{"formula": "Ga3 Mg2 Ru1", "sg": "P6_3/mmc", "xc": "r²SCAN", "states at the Fermi level [per eV per atom]": 0.49}
{"formula": "Nb1 S5 V1", "sg": "P2_1/m", "xc": "r2SCAN+rVV10", "states at the Fermi level [per eV per atom]": 0.27}
{"formula": "SrAsP2", "sg": "C2/m", "xc": "r²SCAN", "states at the Fermi level [per eV per atom]": 0.025}
{"formula": "Au1 C2 Hf3", "sg": "P6_3/mmc", "xc": "r²SCAN", "states at the Fermi level [per eV per atom]": 0.60}
{"formula": "Am1 H4 Mg1", "sg": "Cmc2_1", "xc": "r²SCAN", "states at the Fermi level [per eV per atom]": 0.074}
{"formula": "Ag2 Cu1 Pt1", "sg": "P4mm", "xc": "r²SCAN", "states at the Fermi level [per eV per atom]": 0.32}
{"formula": "Sm2CuAs3O", "sg": "Pnma", "xc": "r²SCAN", "states at the Fermi level [per eV per atom]": 0.11}
{"formula": "MgZr3NiIr2Al2", "sg": "Amm2", "xc": "r²SCAN", "states at the Fermi level [per eV per atom]": 0.57}
{"formula": "Ba5 In3", "sg": "P4/ncc", "xc": "r²SCAN", "states at the Fermi level [per eV per atom]": 0.85}
{"formula": "Ba1 Ca1 Cu1 Sr2", "sg": "P4/mmm", "xc": "r²SCAN", "states at the Fermi level [per eV per atom]": 0.83}
{"formula": "Co4 Ga8 La1", "sg": "I4/mmm", "xc": "r²SCAN", "states at the Fermi level [per eV per atom]": 0.52}
{"formula": "Cu1 La1 Mg2", "sg": "Cmcm", "xc": "r²SCAN", "states at the Fermi level [per eV per atom]": 0.53}
{"formula": "Hf1 In1 Sc3", "sg": "P2_1/m", "xc": "r²SCAN", "states at the Fermi level [per eV per atom]": 0.80}
{"formula": "Ga3 Nb1 Pd12", "sg": "P4/mmm", "xc": "r²SCAN", "states at the Fermi level [per eV per atom]": 0.54}
{"formula": "Mo1 Nb1 Pt1 Rh1", "sg": "Pmmm", "xc": "r²SCAN", "states at the Fermi level [per eV per atom]": 0.48}
{"formula": "Ba2Ca2BiSbN", "sg": "I4mm", "xc": "r2SCAN+rVV10", "states at the Fermi level [per eV per atom]": 0.49}
{"formula": "Au1 Ba2 Sb3", "sg": "Fmmm", "xc": "r2SCAN+rVV10", "states at the Fermi level [per eV per atom]": 0.31}
{"formula": "Ir1 La2 Ni1 Zn4", "sg": "Amm2", "xc": "r²SCAN", "states at the Fermi level [per eV per atom]": 0.46}
{"formula": "Fe2SbSe3", "sg": "Pm", "xc": "r²SCAN", "states at the Fermi level [per eV per atom]": 0.56}
{"formula": "Cs3TlU2Te6", "sg": "C2/m", "xc": "r2SCAN+rVV10", "states at the Fermi level [per eV per atom]": 0.19}
{"formula": "Al1 Au1 Pt1 Ti1", "sg": "F-43m", "xc": "r²SCAN", "states at the Fermi level [per eV per atom]": 0.60}
{"formula": "Ga5 In2 Mg4", "sg": "P2/m", "xc": "r²SCAN", "states at the Fermi level [per eV per atom]": 0.36}
{"formula": "Ca3 Rh2 Zn1", "sg": "R-3c", "xc": "r²SCAN", "states at the Fermi level [per eV per atom]": 0.39}
{"formula": "TaRh2", "sg": "Pnma", "xc": "r²SCAN", "states at the Fermi level [per eV per atom]": 0.43}